Within PBEsol, a neutral K-site vacancy (10-fold site) in K4W2OCl10 (I4/mmm) (34-atom simulation cell) is found to have a N(E) within ~0.4 eV of EF of 0.615 states/eV per atom.
NiSiGe (P4/mmm) was studied in SOGGA, where its N(E) within ~0.4 eV of EF equals 0.323 states/eV per atom.
Si at the Ga position (next to 8 Ga and 4 Nb) in TiNbGa6 (P4/mmm) (substitution level 1/24) was studied in r²SCAN, where its N(E) within ~0.4 eV of EF equals 0.231 states/eV per atom.
Neutral interstitial O in Ir4Rh (R-3m) (35-atom simulation cell) was studied in PBEsol, where its N(E) within ~0.4 eV of EF equals 0.979 states/eV per atom.
A neutral Ir antisite on the Mo site (next to 4 Ir and 10 Mo) in Mo12Ir2PtAl (Pmm2) (32-atom simulation cell) was studied in r²SCAN+D3(BJ)-ATM+SOC, where its N(E) within ~0.4 eV of EF equals 0.761 states/eV per atom.
Within PBEsol, the neutral Al self-interstitial in In2AlSb3 (Pmmn) (24-atom simulation cell) is found to have a N(E) within ~0.4 eV of EF of 0.376 states/eV per atom.
Mg6Rh2Pt (P-3m1) was studied in PBEsol, where its N(E) within ~0.4 eV of EF equals 0.333 states/eV per atom.
Within HSE06, a neutral N-site vacancy in Ti2GeN (R-3m) (28-atom simulation cell) is found to have a N(E) within ~0.4 eV of EF of 0.476 states/eV per atom.
A neutral Mg vacancy in Sr2MgCu3As4 (P-4m2) (40-atom cell) was studied in r²SCAN, where its N(E) within ~0.4 eV of EF equals 0.274 states/eV per atom.
A neutral Nb-site vacancy in ZrNbMn4 (F-43m) (24-atom simulation cell) was studied in r²SCAN+rVV10, where its N(E) within ~0.4 eV of EF equals 0.904 states/eV per atom, its spin polarization P close to the Fermi level equals 5.91 %, its net μ_spin per cell equals 27.33 μB and its max. atomic spin moment ms equals 2.499 μB.
Within PBEsol, Ag substituting for Hf in HfSi2 (C2/c) (1 in 10) is found to have a N(E) within ~0.4 eV of EF of 0.236 states/eV per atom.
Within PBEsol, Pd substituting for Rh (site 3 of 3) in WMo4Rh5 (P4/mmm) (20% Pd) is found to have a N(E) within ~0.4 eV of EF of 0.683 states/eV per atom.